formula & symmetry & system & functional & result \\
\hline
monoclinic Ge$_2$SiN$_4$ & Cc & +0.75% (001) biaxial strain & PBEsol & volume 10.8 Å³/atom \\
rhombohedral TaNb$_4$P$_5$ & R$\bar{3}$m & - & PBE & volumetric mass density 7.219 g/cm³; mean nearest-neighbour distance 2.526 angstrom; cell parameter a 3.585 angstrom; lattice constant c 43.87 angstrom; average distance from the P site to its 6 nearest neighbors 2.534 angstrom \\